Computed values

According to r²SCAN, ordered RhGe0.25Si0.75 (#6) has a first-neighbor distance r(Rh–Si) of 2.40 angstrom and a first-neighbor distance r(Rh–Ge) of 2.47 angstrom.

According to r2SCAN+rVV10, KNaCeCl6 (#163) has a first-neighbor distance r(Ce–Cl) of 2.63 angstrom, a first-neighbor distance r(Na–Cl) of 2.77 angstrom and a first-neighbor distance r(K–Cl) of 3.09 angstrom.